Within HSE06, cubic perovskite potassium manganese fluoride is found to have a theoretical E_gap of 5.11 eV. Within GFN1-xTB (tight binding), Al1 In3 N4 (space group Pm, no. 6) (uniaxially strained by -1.5% along [010]) is found to have a ΔE vs. the undeformed cell of 1.228 meV/atom and an axial stress under uniaxial loading (tensile positive) of -1.419 GPa. I2 In1 Na1 O6 (space group Pc, no. 7) (biaxially strained by -1.5% in the (001) plane) was studied in PBEsol, where its lattice constant a equals 5.872 angstrom, its cell length b equals 11.07 angstrom, its unit-cell parameter c equals 8.741 angstrom, its crystallographic density Dx equals 3.844 g/cm³, its mean nearest-neighbour distance equals 1.919 angstrom and its min. In–1NN distance equals 1.937 angstrom. Within PBE+D3(BJ), PtMoSe3Te (space group P3m1) is found to have a mean density of states in a window of roughly ±0.4 eV centred on EF of 0.330 states/eV per atom. Fe2 Ni3 Pd2 Ru1 (space group Pmm2, no. 25) was studied in PBE, where its net spin moment equals 1.17 μB per atom. Al1 Co2 Ir1 (space group P4/mmm, no. 123) was studied in PBE, where its ħω_p,ab equals 5.152 eV, its free-carrier plasma energy in the c direction equals 3.932 eV, its direction-averaged resistivity scaling figure of merit (ρ0λ) equals 8.600 10⁻¹⁶ Ω m², its ab-plane ρ × λ equals 7.217 10⁻¹⁶ Ω m², its c-axis resistivity–mean free path product equals 13.94 10⁻¹⁶ Ω m² and its VRH Poisson's ratio equals 0.304. 2H delafossite copper aluminum oxide (+2% equibiaxial strain in (0001), other strain components zero) was studied in HSE06, where its theoretical E_gap equals 3.41 eV. Within PET-OMat-S (machine-learned potential), Cu3NiSb3As5 (space group Pm) is found to have a minimum optical phonon frequency ω_min at the Γ point (imaginary modes negative) of 41.75 1/cm. Ag2 Al1 Ga1 S4 (space group I4̄, no. 82) (biaxially strained by +0.8% in the (001) plane) was studied in PET-OMAD-S (machine-learned potential) (remark: without LO-TO splitting), where its ω_max(Γ) equals 420 1/cm. Within r2SCAN, Ga5 In1 N6 (space group P3m1, no. 156) is found to have a hole eff. mass (directional harmonic avg.) of 0.602 m₀. Within GFN1-xTB (tight binding), rutile TiO2 (space group P42/mnm) (-1% uniaxial strain along [001]) (remark: without LO-TO splitting) is found to have an ω_max(Γ) of 667 1/cm. In experiments on unstrained TiO2 (rutile, P42/mnm), the highest zone-centre phonon is 826 cm⁻¹ (single crystal, B2g mode). Cd2 Mg1 O3 (space group P3̄m1, no. 164) (biaxially strained by +2% in the (0001) plane) was studied in GW (G0W0@PBE), where its theoretical E_gap equals 1.41 eV.